Simulation summary

[r2SCAN+rVV10] Ba₂AlTaO₆ (barium aluminum tantalate) (Fm3̄m): shear modulus = 110 GPa, Young's modulus = 275 GPa
[r²SCAN] Ba₂SrSi₄(221) surface (P4₂/mnm): surface energy = 0.65 J/m²
[a learned potential, on a structure that the potential relaxed and DFT didn't] Ti2NbHg2N2 (P-3m1): volume by a learned potential, on a structure that it relaxed and DFT didn't = 14.29 Å³ per atom, formation energy by a learned potential, on a structure that it relaxed and DFT didn't = -0.989 eV per atom, energy above rivals by a learned potential, on a structure that it relaxed and DFT didn't = 60 meV per atom
[r²SCAN] SrO (strontium oxide) (P3̄m1): formation energy = -2.94 eV per atom; vs observed: SrO (Fm-3m): formation enthalpy -589.9 kJ/mol (298 K)
[r²SCAN] CaCoN (P4₂/mmc): density = 4.20 g/cm³, energy above competing phases = -21 meV/atom, cohesive energy = 4.58 eV/atom
[r²SCAN] Ca₄CdO₅ (I4/m): magnetic moment = 0.00 μB per atom
[G0W0 with spin-orbit coupling] Ba₃SnSe₃S (R3m): calculated band gap = 2.14 eV
[r²SCAN] BaGe₂O₅ (barium digermanate) (Cmce): magnetic moment = 0.00 μB per atom
[r²SCAN] ScTiC (R3̄m): formation energy = -0.63 eV per atom
[HSE06 with spin-orbit coupling] NaBiTeS (R3m): calculated band gap = 1.07 eV
[r²SCAN] CaSiN₂ (calcium silicon nitride) (Pbca): bulk modulus = 147 GPa
[HSE] RbTaO3 (Pm-3m): calculated band gap = 3.47 eV
[r2SCAN+rVV10] ThCo (P63/mmc), (10-11) surface, no spin: work function = 3.59 eV
[HSE] CdBeSi2N4 (I-4): magnetic moment = 0.00 μB per atom
[r²SCAN] ScW₂N₄ (Pnnm): volume = 11.3 Å³ per atom
[r²SCAN] Sr₃P₂O(100) surface (P4/mbm): ionization energy = 2.38 eV
[r²SCAN] CsZr₄In₂Ga₂ (Cmmm): formation energy = -0.39 eV per atom
[DD-RSH-CAM with spin-orbit coupling] Si₃AsH₆ (P3̄): calculated band gap = 6.47 eV
[r2SCAN+rVV10] MgMoTeO6 (P21212): density = 4.91 g/cm³, energy above competing phases = 11 meV/atom, cohesive energy = 5.10 eV/atom
[r²SCAN] ZnAl₂Ge₃Te₃ (C2/m): shear modulus = 16 GPa, Young's modulus = 41 GPa
[r²SCAN] VRu₅Ir₂ (Amm2): shear modulus = 205 GPa, Young's modulus = 510 GPa
[r²SCAN] Pr₂PdSn₆(100) surface (Cmmm): surface energy = 0.84 J/m²
[r²SCAN] LiTa₅Os₄(100) surface (C2/m): surface energy = 2.19 J/m²
[r²SCAN] Be₂Al₃As₃Te₂ (Imm2): density = 4.21 g/cm³, energy above competing phases = 41 meV/atom, cohesive energy = 3.67 eV/atom
[rev-vdW-DF2] CdI2-type titanium ditelluride: density = 6.32 g/cm³, energy above competing phases = -29 meV/atom, states at Fermi level = 0.51 per eV per atom; vs observed: density 6.24 g/cm³
[r2SCAN+U] columbite titanium dioxide: density = 4.31 g/cm³, energy above competing phases = 6 meV/atom; vs observed: density 4.37 g/cm³ (srilankite)
[r²SCAN] Co₂BeZn(102) surface (P4/mmm), slab: large: adsorption energy of H by r2SCAN = -0.78 eV
[r2SCAN+rVV10] LaWB4 (Cmmm) (remark: with spin-orbit coupling): energy above competing phases = 43 meV/atom
[r²SCAN] RhGeO₄(010) surface (Cmmm), slab: large: adsorption energy of OOH by r2SCAN = 4.54 eV
[a hydrogen-like model (on r2SCAN+rVV10's band mass)] Na3(OH)Te (R3m), I on Te's site (remark: a hydrogen-like estimate): dopant donor level below the conduction-band bottom, by HSE06 = 0.02 eV, defect's deepest level by HSE06, from the nearer band edge = 0.02 eV
[r2SCAN+rVV10] Li₂MgSnSe₄ (I4̄): shear modulus = 14 GPa, Young's modulus = 37 GPa
[r²SCAN] ZnBeSnGeN₄ (Pc): magnetic moment = 0.00 μB per atom